Simulation summary

Within transition-state theory on optB88-vdW//r²SCAN+rVV10, tetrakis(tert-butoxo)hafnium adsorbed on a full inhibitor layer of pyridine (bound by pyridine → C5H4N* + ½ H2; 4.7 per nm²), less one molecule per cell, on clean (110) surface of tungsten (lateral cell area 1.48 nm², under 10 Pa of gas) (remark: not checked against measurements; with estimated vibrations) is found to have a log10 of the equilibrium site occupancy (fraction of sites) by the intact molecule at 250 °C, neglecting reactions of -4.7.
Within transition-state theory on optB88-vdW//r²SCAN+rVV10, imidazole adsorbed on amorphous SiO2 film surface with an areal OH density of 4.1/nm² (lateral cell area 1.45 nm², under 10 Pa of gas) (remark: not checked against measurements; one patch of a glass that a learned potential made; the slab has a lower form) is found to have a log10 of the equilibrium site occupancy (fraction of sites) by the intact molecule at 250 °C, neglecting reactions of -0.1.
Within transition-state theory on optB88-vdW//r²SCAN+rVV10, methoxo(methyl)bis(methylcyclopentadienyl)hafnium adsorbed on a full inhibitor layer of acetic acid (bound by AcOH → C2H3O2* + ½ H2; 7.6 per nm²), less one molecule per cell, on bare Ru(0001) (1.57 nm² cell, gas at 10 Pa) (remark: not checked against measurements; with estimated vibrations) is found to have a log10 of the equilibrium site occupancy (fraction of sites) by the intact molecule at 250 °C, neglecting reactions of -7.9.
Within transition-state theory on r²SCAN+rVV10, bis(cyclopentadienyl)dimethylhafnium adsorbed on a full inhibitor layer of butanethiol (bound by BuSH + OH* → C4H9S* + H2O; 3.3 per nm²) on amorphous HfO2 film surface with an areal OH density of 6.7/nm² (lateral cell area 1.19 nm², under 10 Pa of gas) (remark: not checked against measurements; one patch of a glass that a learned potential made; with estimated vibrations) is found to have a log10 of the equilibrium site occupancy (fraction of sites) by the intact molecule at 250 °C, neglecting reactions of -7.9.
Within transition-state theory on HSE06-D3(BJ)//r²SCAN+rVV10, acetylacetone (enol) adsorbed on amorphous TiO2 film surface with an areal OH density of 4.1/nm² (lateral cell area 1.46 nm², under 10 Pa of gas) (remark: not checked against measurements; one patch of a glass that a learned potential made) is found to have a log10 of the equilibrium site occupancy (fraction of sites) by the intact molecule at 250 °C, neglecting reactions of -3.6.
(2,4-dimethylpentadienyl)(ethylcyclopentadienyl)ruthenium adsorbed on a full inhibitor layer of acetic acid (bound by AcOH + NH2* → C2H3O2* + NH3; 4.3 per nm²), less one molecule per cell, on a-Si3N4 with an areal density of 4.3 per nm² for NH2 and 4.3 per nm² for NH (lateral cell area 1.16 nm², under 10 Pa of gas) was studied in transition-state theory on rev-vdW-DF2//r²SCAN+rVV10 (remark: not checked against measurements; one patch of a glass that a learned potential made; the slab has a lower form; with estimated vibrations), where its log10 of the equilibrium site occupancy (fraction of sites) by the intact molecule at 250 °C, neglecting reactions equals -7.1.
Within transition-state theory on ωB97M-V//r²SCAN+rVV10, RuO4 adsorbed on amorphous Al2O3 film surface with an areal OH density of 7.2/nm² (lateral cell area 1.11 nm², under 10 Pa of gas) (remark: not checked against measurements; includes a surface proton's move; one patch of a glass that a learned potential made; the slab has a lower form) is found to have a log10 of the equilibrium site occupancy (fraction of sites) by the intact molecule at 250 °C, neglecting reactions of -4.8.
Within transition-state theory on rev-vdW-DF2//r²SCAN+rVV10, bis(ethylcyclopentadienyl)ruthenium adsorbed on a full inhibitor layer of trimethoxy(propyl)silane (bound by Si(nPr)(OMe)3 + H* → SiC5H13O2* + CH4O; 2.3 per nm²), less one molecule per cell, on hydroxylated monoclinic ZrO2(-111) with 4.5 bridging OH nm⁻² (lateral cell area 1.33 nm², under 10 Pa of gas) (remark: not checked against measurements; with estimated vibrations) is found to have a log10 of the equilibrium site occupancy (fraction of sites) by the intact molecule at 250 °C, neglecting reactions of -5.4.
Within transition-state theory on rev-vdW-DF2//r²SCAN+rVV10, diethylzinc adsorbed on a full inhibitor layer of (dimethylamino)trimethylsilane (bound by SiMe3(NMe2) → SiC5H14N* + ½ H2; 2.0 per nm²), less one molecule per cell, on clean (110) surface of molybdenum (lateral cell area 1.54 nm², under 10 Pa of gas) (remark: not checked against measurements; with estimated vibrations) is found to have a log10 of the equilibrium site occupancy (fraction of sites) by the intact molecule at 250 °C, neglecting reactions of 0.0.
Bis(ethylbenzene)molybdenum adsorbed on a full inhibitor layer of 3-hexyne (bound by hexyne → C6H9* + ½ H2; 2.8 per nm²), less one molecule per cell, on bare TiN(100) slab (lateral cell area 1.78 nm², under 10 Pa of gas) was studied in transition-state theory on r²SCAN+rVV10 (remark: not checked against measurements; a structure isn't fully relaxed; with estimated vibrations), where its log10 of the equilibrium site occupancy (fraction of sites) by the intact molecule at 250 °C, neglecting reactions equals -5.3.
Tetrakis(dimethylamido)hafnium adsorbed on a full inhibitor layer of (dimethylamino)dimethyl(octyl)silane (bound by SiMe2(nOct)(NMe2) → SiC12H28N* + ½ H2; 1.3 per nm²) on bare Cu(111) (1.48 nm² cell, gas at 10 Pa) was studied in transition-state theory on rev-vdW-DF2//r²SCAN+rVV10 (remark: not checked against measurements; with estimated vibrations), where its log10 of the equilibrium site occupancy (fraction of sites) by the intact molecule at 250 °C, neglecting reactions equals -9.5.
Within transition-state theory on r²SCAN+rVV10, bis(ethylcyclopentadienyl)ruthenium adsorbed on a full inhibitor layer of trimethoxy(propyl)silane (bound by Si(nPr)(OMe)3 + H* → SiC5H13O2* + CH4O; 1.6 per nm²) on amorphous Ta2O5 with 4.7 OH per nm² (1.27 nm² cell, gas at 10 Pa) (remark: not checked against measurements; one patch of a glass that a learned potential made; the slab has a lower form; with estimated vibrations) is found to have a log10 of the equilibrium site occupancy (fraction of sites) by the intact molecule at 250 °C, neglecting reactions of -6.3.